Formula & System & Functional & Remark & Result \\
\hline
cluster of 5 Fe atoms on a WS$_2$ monolayer & most stable structure located, not reacted with the substrate & rev-vdW-DF2 & the same calculation in r2SCAN+rVV10 missed its lab check & energy per atom to break the cluster up completely into isolated adatoms on the surface 1.00 eV; detachment energy of one atom to an isolated adatom 1.36 eV; E$_f$/atom, referenced to the bulk metal 2.08 eV; average binding energy per atom of the supported cluster, free-atom reference (positive = bound) 2.95 eV \\
cluster of 4 Ti atoms on a MoSe$_2$ monolayer & most stable structure located, not reacted with the substrate & HSE06+D3(BJ)//r2SCAN+rVV10 & the same calculation in r2SCAN+rVV10 missed its lab check; rests on an intact structure that is metastable against reacting with the surface & energy per atom to break the cluster up completely into isolated adatoms on the surface 0.79 eV; average binding energy per atom of the supported cluster, free-atom reference (positive = bound) 2.82 eV; dissociation energy into adsorbed 2-atom and 2-atom clusters 1.78 eV \\
a 3-atom Re cluster on Mo(110) & lowest form found, unreacted with the surface & RPBE & the same calculation in r2SCAN+rVV10 missed its lab check & energy per atom to break the cluster up completely into isolated adatoms on the surface 0.15 eV; detachment energy of one atom to an isolated adatom 0.40 eV; E$_f$/atom, referenced to the bulk metal 1.02 eV; average binding energy per atom of the supported cluster, free-atom reference (positive = bound) 6.02 eV \\
Mg_5 cluster on a 1T-HfS$_2$ monolayer & most stable structure located, not reacted with the substrate & PBEsol & the same calculation in r2SCAN+rVV10 missed its lab check & energy per atom to break the cluster up completely into isolated adatoms on the surface -0.23 eV; detachment energy of one atom to an isolated adatom 0.05 eV; E$_f$/atom, referenced to the bulk metal 0.19 eV; average binding energy per atom of the supported cluster, free-atom reference (positive = bound) 1.52 eV; dissociation energy into adsorbed 3-atom and 2-atom clusters 0.08 eV \\
In_4 on hydroxylated monoclinic HfO$_2$($\bar{1}$11), terminal OH density 2.3 nm⁻², bridging OH density 2.3 nm⁻² & most stable structure located, not reacted with the substrate & HSE06+D3(BJ)//r2SCAN+rVV10 & the same calculation in r2SCAN+rVV10 missed its lab check & energy per atom to break the cluster up completely into isolated adatoms on the surface 0.32 eV; average binding energy per atom of the supported cluster, free-atom reference (positive = bound) 1.84 eV; dissociation energy into adsorbed 2-atom and 2-atom clusters 0.64 eV \\
adsorbed tungsten cluster of 2 atoms on graphene & most stable structure located, not reacted with the substrate & PBEsol & the same calculation in r2SCAN+rVV10 missed its lab check & energy per atom to break the cluster up completely into isolated adatoms on the surface 2.32 eV; detachment energy of one atom to an isolated adatom 4.63 eV; E$_f$/atom, referenced to the bulk metal 5.80 eV; average binding energy per atom of the supported cluster, free-atom reference (positive = bound) 3.35 eV \\
Sb_6 cluster on the clean wurtzite ZnO(10$\bar{1}$0) surface & most stable structure located, not reacted with the substrate & PBEsol & the same calculation in r2SCAN+rVV10 missed its lab check; a larger cell may hold a lower, longer shape & energy per atom to break the cluster up completely into isolated adatoms on the surface 1.17 eV; detachment energy of one atom to an isolated adatom 1.74 eV; average binding energy per atom of the supported cluster, free-atom reference (positive = bound) 3.01 eV; dissociation energy into adsorbed 4-atom and 2-atom clusters 0.64 eV; dissociation energy into adsorbed 3-atom and 3-atom clusters 1.17 eV \\
a 2-atom Bi cluster on bare GaN(10-10) & lowest form found, unreacted with the surface & PBEsol & the same calculation in r2SCAN+rVV10 missed its lab check; a cluster changed between flat and heaped in this method & energy per atom to break the cluster up completely into isolated adatoms on the surface 0.80 eV; detachment energy of one atom to an isolated adatom 1.61 eV; average binding energy per atom of the supported cluster, free-atom reference (positive = bound) 3.01 eV \\